Simulation summary

| formula | space group | method | result |
|---|---|---|---|
| NiZr2As | Amm2 | r2SCAN | mean Zr Bader volume 15.4 Å³; mean Ni Bader volume 17.9 Å³; mean As Bader volume 21.9 Å³ |
| LaNiIr | C2/m | r2SCAN | mean La Bader volume 20.5 Å³; mean Ni Bader volume 14.2 Å³; mean Ir Bader volume 21.8 Å³ |
| Al4RhRu3 | P4/mmm | r2SCAN | mean Ru Bader volume 21.7 Å³; mean Rh Bader volume 21.2 Å³; mean Al Bader volume 4.9 Å³ |
| GaV3Nb2 | R-3m | r2SCAN | mean Nb Bader volume 17.1 Å³; mean V Bader volume 13.1 Å³; mean Ga Bader volume 16.6 Å³ |
| C22H22CoN4O6 | P-1 | r²SCAN+rVV10 | mean N Bader volume 14.0 Å³; mean H Bader volume 5.6 Å³; mean Co Bader volume 9.3 Å³; mean C Bader volume 9.8 Å³; mean O Bader volume 16.4 Å³ |
| Cu3Sb | P63/mmc | r2SCAN | mean Cu Bader volume 12.3 Å³; mean Sb Bader volume 21.3 Å³ |
| Ni14CoTa | Amm2 | r2SCAN | mean Ta Bader volume 12.0 Å³; mean Co Bader volume 10.8 Å³; mean Ni Bader volume 10.9 Å³ |
| Ca3Ni4As4 | Immm | r2SCAN | mean Ca Bader volume 13.2 Å³; mean Ni Bader volume 15.6 Å³; mean As Bader volume 23.2 Å³ |
| Pd2BaSi | Pnma | r2SCAN | mean Ba Bader volume 26.9 Å³; mean Pd Bader volume 25.8 Å³; mean Si Bader volume 14.5 Å³ |
| Al4PdNi3 | P4/mmm | r2SCAN | mean Ni Bader volume 17.5 Å³; mean Pd Bader volume 22.2 Å³; mean Al Bader volume 6.1 Å³ |
| Au7PdSr2 | P-4m2 | r2SCAN | mean Sr Bader volume 18.3 Å³; mean Pd Bader volume 19.4 Å³; mean Au Bader volume 23.5 Å³ |
| potassium tetrahydrogallate (KGaH4) | Pnma | r2SCAN | mean K Bader volume 21.7 Å³; mean Ga Bader volume 16.6 Å³; mean H Bader volume 12.7 Å³ |
| Sn2Mg4Sr | P4_2/mnm | r2SCAN | mean Sr Bader volume 21.9 Å³; mean Mg Bader volume 11.8 Å³; mean Sn Bader volume 57.5 Å³ |
| PaScMnO6 | P312 | r²SCAN+U | mean Mn Bader volume 6.7 Å³; mean Sc Bader volume 8.1 Å³; mean Pa Bader volume 15.8 Å³; mean O Bader volume 12.9 Å³ |
| In3AlP4 | P-43m | r2SCAN | mean In Bader volume 21.2 Å³; mean Al Bader volume 6.7 Å³; mean P Bader volume 31.0 Å³ |
| Pt2IrMg | Cmmm | r2SCAN | mean Mg Bader volume 5.0 Å³; mean Ir Bader volume 16.5 Å³; mean Pt Bader volume 19.0 Å³ |
| GaAg7 | Fm-3m | r2SCAN | mean Ag Bader volume 17.2 Å³; mean Ga Bader volume 15.8 Å³ |
| SnCoZr | F-43m | r2SCAN | mean Zr Bader volume 15.5 Å³; mean Co Bader volume 17.6 Å³; mean Sn Bader volume 25.3 Å³ |
| Sc2Ag2CeS6 | C2/m | r2SCAN | mean Ag Bader volume 19.4 Å³; mean Ce Bader volume 17.8 Å³; mean Sc Bader volume 10.2 Å³; mean S Bader volume 27.8 Å³ |
| Ba4Sn9Bi3 | P63/mmc | r2SCAN | mean Ba Bader volume 28.9 Å³; mean Sn Bader volume 33.7 Å³; mean Bi Bader volume 36.6 Å³ |
| MnGd2SbO7 | Imma | r²SCAN+U | mean Gd Bader volume 14.2 Å³; mean Mn Bader volume 8.2 Å³; mean Sb Bader volume 9.0 Å³; mean O Bader volume 13.1 Å³ |
| Rb2NaIrH6 | Fm-3m | r2SCAN | mean Rb Bader volume 25.8 Å³; mean Na Bader volume 10.9 Å³; mean Ir Bader volume 20.3 Å³; mean H Bader volume 10.0 Å³ |
| ordered Cs0.6Na0.4Cl | Immm | r²SCAN+rVV10 | mean Cs Bader volume 35.6 Å³; mean Na Bader volume 9.7 Å³; mean Cl Bader volume 35.9 Å³ |
| AlPtScLi | F-43m | r2SCAN | mean Li Bader volume 3.4 Å³; mean Sc Bader volume 11.0 Å³; mean Pt Bader volume 36.2 Å³; mean Al Bader volume 12.5 Å³ |